Compound  Space group  Case  Theory  Result
tetragonal Ti$_{2}$ZrSi$_{2}$  No. 139  -  MACE-MPA-0 (machine-learned potential)  shear modulus (VRH average) 42.51 GPa; Young's modulus E in the Hill approximation 115.3 GPa; elastic tensor component C$_{11}$ 146.6 GPa; elastic tensor component C$_{12}$ 139.9 GPa; elastic tensor component C$_{13}$ 93.76 GPa; elastic tensor component C$_{33}$ 269.6 GPa
Pt2Cu3  P-3m1  on the lattice of Pt2Al3  r2SCAN  calculated band gap E$_{g}$ 0.00 eV
full-Heusler Co$_{2}$FeAl  -  +1.5% axial strain in the [001] direction  revTPSS  calculated band gap E$_{g}$ 0.00 eV
monoclinic Al$_{4}$SbN$_{3}$  No. 8  with the lattice vectors of Al$_{4}$AsN$_{3}$  WC  electronic density of states near the Fermi level (within about 0.2 eV) 0.150 states/eV per atom
monoclinic GeSiS$_{2}$Se$_{2}$  No. 5  +0.5% axial strain in the [001] direction  PBEsol  m$_{h}$* (harmonic average over directions) 1.042 m₀; strain energy per atom 0.053 meV per atom; uniaxial stress (+ tensile, − compressive) 0.135 GPa
hexagonal NaSnN  No. 186  -1% axial strain in the [0001] direction  PBEsol  strain energy per atom 0.530 meV per atom; uniaxial stress (+ tensile, − compressive) -0.876 GPa
tetragonal TmCr$_{4}$Zn$_{8}$  No. 139  -  PBE  V/N 15.3 Å3/atom
orthorhombic KAlZr$_{2}$O$_{6}$  No. 38  -  SCAN  conduction-band effective mass 0.61 m₀
orthorhombic Ba$_{2}$CaTi$_{3}$O$_{9}$  No. 65  -  PBEsol  lattice constant a 5.566 Å; lattice constant b 16.63 Å; lattice constant c 3.927 Å; mass per unit volume 5.502 g/cc; average nearest-neighbor distance 2.114 Å
CdBiSbTe4  -  sheet, on the lattice of MnBiSbTe4  PBEsol  E$_{vac}$ − E$_{CBM}$ 4.32 eV
orthorhombic CrWB$_{2}$  No. 38  (100) biaxial strain, ε = +2.4%  LDA  electronic density of states near the Fermi level (within about 0.2 eV) 0.659 states/eV per atom; mean carrier speed at the Fermi energy 3.809 10⁵ m/s; strain energy per atom 21.37 meV per atom; average of the two in-plane principal stresses (tension taken as positive) 14.90 GPa
Sn2HgSeTe2  P-3m1  -1% biaxial strain in the (0001) plane  PET-MAD-S 1.6 (machine-learned potential)  V/N 29.1 Å3/atom